Calculated properties

the (110) tetragonal WSi2 surface (d_slab = 20.4 Å) was studied in r2SCAN+SOC, where its DOS near EF (about ±0.2 eV) equals 0.266 states/eV per atom. C15 HfZn2 was studied in DFT (PBE) (remark: doubtful), where its DOS near EF (about ±0.4 eV) equals 0.904 states/eV per atom.